Hf₂ZrCN₂ [I4/mmm, no. 139] | DFT (PBE) | density of states N(E) averaged over approximately EF ± 0.2 eV 0.252 states/eV per atom
Ge2CO6 [C222] | HSE06@PBE | calculated minimum direct band gap 5.491 eV
magnesium tin nitride [R3̄m, no. 166] | PET-OMat-S+D3(BJ) (machine-learned potential) | formation energy from the elements -0.5 eV per atom
NiFe [Pm3̄m, no. 221] | TPSS | net magnetic moment μ 1.8 μB/atom; vs observed: Fe0.5Ni0.5 (alloy, Fm-3m): saturation moment per atom 1.56 μB (single crystal, 300 K, disordered, volume magnetization)
CsPbIBr2 [P4/mmm] | DFT (PBE) | formation energy from the elements -1.3 eV per atom
Y₃SiN₄Br [P4̄3m, no. 215] | DFT (PBE) | V/N 16 Å3/atom
FeCo₃ [Pm3̄m, no. 221] | DFT (r2SCAN) | net magnetic moment μ 2.0 μB/atom
Pt2Mo-type MoNi₂ [Immm, no. 71], +1% isotropic strain within the (001) plane | DFT (PBEsol) | density of states N(E) averaged over approximately EF ± 0.2 eV 0.716 states/eV per atom | average band velocity magnitude at EF 3.897 10⁵ m/s | strain energy Es 3.330 meV per atom | half-trace of the in-plane stress tensor (compression negative) 4.637 GPa
TiSnS₃Te [P3m1, no. 156] | DFT (LDA) (remark: without LO-TO splitting) | highest Γ-point phonon frequency 357 cm^-1
cubic strontium titanate [Pm3̄m, no. 221], +1% strain applied along the [110] axis | DFT (PBEsol) | strain energy Es 0.948 meV per atom | axial stress under uniaxial loading (tensile positive) 2.824 GPa
SnIn₂GeO₆ [R3, no. 146] | MS2 | calculated minimum direct band gap 1.675 eV
MnFe₂Pt₃ [P2/m, no. 10] | DFT (PBEsol) | net magnetic moment μ 1.8 μB/atom
SnSi₂CGe₂ [P3m1, no. 156], at p = 8 GPa | rev-vdW-DF2 | density of states N(E) averaged over approximately EF ± 0.2 eV 0.354 states/eV per atom
β-silicon nitride, +0.75% strain applied along the [0001] axis | DFT (PBE) | strain energy Es 0.852 meV per atom | axial stress under uniaxial loading (tensile positive) 3.566 GPa
ZrTi7N8 [P2/m], +1.2% uniaxial strain along [001] | GFN1-xTB (tight binding) | strain energy Es 1.456 meV per atom | axial stress under uniaxial loading (tensile positive) 3.444 GPa
MoSeTe [P-3m1] | LDA (VWN) | calculated minimum direct band gap 1.221 eV